Computed values

HSE06 on r2SCAN geometries run on amorphous InGaZnO4, O atom (bonded to 2 In and 1 Ga at 1.85 to 2.24 Å), defect-free, quenched sample 2 (remark: such values missed their lab check; a learned potential made the glass) finished: quadrupole coupling C_Q of ¹⁷O = 5.52 MHz